Computed values

Q: What does r²SCAN+rVV10 give for BaGeTe2 (C2/c)?
A: The mean Bader basin volume (Ba) is 29.6 Å³, the mean Bader basin volume (Ge) is 25.9 Å³ and the mean Bader basin volume (Te) is 48.3 Å³.

Q: What does DFT (r2SCAN) give for Li2PbUO6 (lithium lead uranium oxide) (R3)?
A: The mean Bader basin volume (Li) is 3.2 Å³, the mean Bader basin volume (Pb) is 13.8 Å³, the mean Bader basin volume (U) is 14.2 Å³ and the mean Bader basin volume (O) is 14.5 Å³.

Task: estimate the DFT (r2SCAN) result for intermetallic CaScTiIr2 (I-4m2).
Answer: mean Bader basin volume (Ca) 14.1 Å³, mean Bader basin volume (Sc) 10.9 Å³, mean Bader basin volume (Ti) 11.9 Å³ and mean Bader basin volume (Ir) 32.4 Å³

Task: estimate the DFT (r2SCAN) result for intermetallic Y4IrAg (F-43m).
Answer: mean Bader basin volume (Y) 20.6 Å³, mean Bader basin volume (Ir) 36.7 Å³ and mean Bader basin volume (Ag) 33.3 Å³